Computed values

1. Ag3K3Sb2 [R-3m]: r2SCAN incompressibility 22 GPa
2. Pt5Co4Fe [Pmmm]: MACE-MPA-0 (machine-learned potential) incompressibility 229 GPa
3. LiAgHgBr4 [I-4]: PBEsol incompressibility 13 GPa
4. AgSbO2 [P2_1/m]: SevenNet-l3i5 (machine-learned potential) incompressibility 25 GPa
5. GaZn2Rh [P2_1/m]: PET-OMAD-S (machine-learned potential) incompressibility 133 GPa
6. Ga4InP2As3 [I-4m2]: PET-OMat-S (machine-learned potential) incompressibility 62 GPa
7. Ni2Nb3TaSi4 [Cm]: PBEsol incompressibility 219 GPa
8. Al4Cu [R-3m]: EAM (force field) incompressibility 109 GPa